At the r²SCAN level, neutral V_O (site 5 of 6) in a sheet of HBiSe2O6 (30-atom host supercell) (remark: doubtful) shows an ionization potential of 5.0 eV.
According to HSE12s, the (10-10) face of lithium chloride LiCl (P6_3/mmc, No. 194) (12.3 Å thick film) has an ionization potential of 8.6 eV.
At the vdW-DF3-opt2 level, the (010) face of barium strontium sulfide Ba2SrS3 (Immm, No. 71) (9.3 Å thick film) shows an ionization potential of 4.5 eV.
According to LDA, the (11-20) face of ordered Mg0.25Zn0.75Te (P3m1, No. 156) (6.5 Å thick film) has an ionization potential of 5.8 eV.
At the HISS level, the (11-20) face of ordered Mg0.4Cd0.6S0.8Te0.2 (R3m, No. 160) (8.3 Å thick film) shows an ionization potential of 6.5 eV.
At the HSEsol+SOC level, the (11-20) surface of InAlPSb (R3m) (8.4 Å film) shows an ionization potential of 5.2 eV.
According to GGA-PBEsol, the (001) surface of AgBO2 (C2/c) (3.8 Å film) has an ionization potential of 6.3 eV.
According to r2SCAN+rVV10, a two-dimensional crystal of manganese sulfide MnS2 (P-3m1, No. 164) (1L) has an ionization potential of 6.0 eV.
At the HSE06 level, the (010) surface of Ag2HgSiS3Te (Cm) (7.9 Å film) shows an ionization potential of 6.4 eV.
According to GGA-PBEsol, the (001) surface of orthorhombic TlO4Cl (Pnma) (11.2 Å film) has an ionization potential of 7.4 eV.
According to HISS, a two-dimensional crystal of SrBiSe2F (remark: doubtful: the cell's symmetry or starting geometry may have kept it from a lower structure) has an ionization potential of 5.7 eV.
According to r2SCAN+D3(BJ)-ATM, the (010) face of rubidium silver niobium sulfide Rb2AgNbS4 (Fddd, No. 70) (16.9 Å thick film) has an ionization potential of 5.0 eV.
At the r2SCAN+rVV10 level, a two-dimensional crystal of ScSbSe3 (R3m, No. 160) (1L) (remark: doubtful) shows an ionization potential of 6.5 eV.
According to MS1, a (110)-oriented slab of calcium tin oxide CaSnO3 (slab thickness of about 12 Å, surface indexed in the ordered cell) has an ionization potential of 5.7 eV.
At the vdW-DF-cx level, the (110) surface of AgBiSF2 (Cmcm) (11.0 Å film) shows an ionization potential of 6.1 eV.
At the r²SCAN level, the (110) surface of Bi2Ge2O7 (C2/m) (17.0 Å film) shows an ionization potential of 6.4 eV.
According to optPBE-vdW, the (101) face of Ba3In2O4S2 (I4/mmm, No. 139) (8.4 Å thick film) has an ionization potential of 4.9 eV.
At the GGA-PBEsol level, the (001) surface of InAs (P42/mnm) (4.3 Å film) shows an ionization potential of 5.4 eV. In the lab, InAs (F-43m) shows an ionisation energy of 5.42 eV.
According to rVV10, a two-dimensional crystal of ordered Sn0.6Ge0.4S0.4Se1.6 (Cm, No. 8) (N = 2 layers) (remark: doubtful) has an ionization potential of 6.1 eV.
According to HSE06, the (11-20) face of barium rhodium antimonide BaRh2Sb (R-3m, No. 166) (9.0 Å thick film) has an ionization potential of 3.4 eV.
At the HSE06 level, the (11-20) face of rubidium europium sulfide RbEuS2 (R-3m, No. 166) (6.2 Å thick film) shows an ionization potential of 4.6 eV.
According to r2SCAN+D3(BJ), a two-dimensional crystal of TiP2O6F2 (P-3m1, No. 164) (1L) has an ionization potential of 8.2 eV.
According to HSE06, the (010) face of magnesium zinc sulfide MgZn2S3 (Imm2, No. 44) (11.6 Å thick film) has an ionization potential of 7.2 eV.
According to GGA-PBEsol, the (11-20) face of ordered Sn0.2Ge0.8S0.6Te0.4 (R3m, No. 160) (4.0 Å thick film) has an ionization potential of 4.9 eV.
At the LDA level, a (100)-oriented slab of SrB2C2 (~8 Å slab cut parallel to the {110} planes of the tetragonal parent structure) shows an ionization potential of 4.5 eV.
At the r²SCAN level, a (110) film of Cs2Ga2As2O (about 8 Å thick (on the ordered crystal's own axes), with Rb for the outermost Cs) shows an ionization potential of 3.3 eV.
According to r²SCAN, the (10-11) face of hexagonal diamond Si (hydrogen-terminated film, 10.3 Å thick) has an ionization potential of 4.8 eV.
According to HSE06, a two-dimensional crystal of HfSn2S3Se3 has an ionization potential of 6.6 eV.
At the WC level, the (100) face of ordered In0.4Ga0.6As0.2Sb0.8 (Imm2, No. 44) (6.6 Å thick film) shows an ionization potential of 4.5 eV.
According to HSE06, the (100) face of ordered In0.8Ga0.2P0.4As0.6 (C2, No. 5) (9.3 Å thick film) has an ionization potential of 4.8 eV.
At the HSE12 level, a two-dimensional crystal of CdI2-type CoBr2 (N = 4 layers) shows an ionization potential of 7.7 eV.
At the GGA-PBEsol level, the (11-20) face of B5SbAs4 (R3m, No. 160) (3.4 Å thick film) shows an ionization potential of 5.3 eV.